DFT results

At the r2SCAN+rVV10 level, a Si dangling bond (backed by two Si and one O) near the interface of Al2O3 on Si(001) (0.6 Å into the Si from interface 1, the upper (001) face of Si against Al2O3, total charge 0, reaction: Si-H + H2O → Si-OH + H2) (remark: one path at one site in one model; not checked against measurements) shows a forward barrier of 1.32 eV, a reverse barrier of 1.28 eV and a reaction energy (final less initial state) of 0.04 eV.

At the LC-ωPBE level, a threefold-coordinated Ge with two Si and one Ge neighbours and an unpaired dangling bond, near SiO₂ on relaxed Si₀.₅Ge₀.₅(001) (0.9 Å into the Si0.5Ge0.5 from interface 1, total charge 0, reaction: Ge• + H2O → Ge-OH + H) (remark: one path at one site in one model; the released atom ends up bonded, not free; not checked against measurements) shows a forward barrier of 1.25 eV.